- initially adsorbate-free Ru(10-10) slab with O added at an areal density of 13.1 nm⁻², recoil ejection of RuO from the surface, collective kick of the RuO unit (shared ligands in) along the surface normal, outward, 8 Ru–Ru, 2 Ru–O and 2 O–Ru bonds to the surface, Ru at −1.59 Å relative to the highest atom, 0.92 nm² cell, 0 K, one 10.74 eV trajectory: r2SCAN molecular dynamics net restoring force F acting on the recoiling RuO at 146.07 fs 1.22 eV/Å, net restoring force F acting on the recoiling RuO at 200.06 fs 0.66 eV/Å